| Compound | Space group | Theory | Result |
|---|---|---|---|
| C16H13N3O5 | P2_1 | r2SCAN+rVV10 | conduction-band density-of-states effective mass 8.6 mₑ; electron effective density of states (Nc) at 300 K 6.4e+20 cm⁻³; ΔE to next CB 0.00 eV; hole eff. mass 4.6 mₑ; hole DOS mass mdh 9.2 mₑ; effective DOS Nv (T = 300 K) 7e+20 cm⁻³ |
| CrMn3Ni12 | P4/mmm | r2SCAN | Vzz at the Cr nucleus 1.75 ×10²¹ V/m²; η of the EFG at Cr 0.00; Cr quadrupolar coupling constant CQ (absolute value) 6.34 MHz; max. NQR freq. (Cr) 3.17 MHz |
| TiCoRh4Zn2 | P4/mmm | r2SCAN | Vzz at the Ti nucleus -0.13 ×10²¹ V/m²; η of the EFG at Ti 0.00; Ti quadrupolar coupling constant CQ (absolute value) 0.756 MHz; max. NQR freq. (Ti) 0.162 MHz; Vzz at the Co nucleus 3.18 ×10²¹ V/m²; η of the EFG at Co 0.00 |
| Li3US4 | P2/c | r2SCAN | mean atoms-in-molecules (AIM) charge on Li 0.91 e; mean atoms-in-molecules (AIM) charge on U 2.18 e; mean atoms-in-molecules (AIM) charge on S -1.22 e |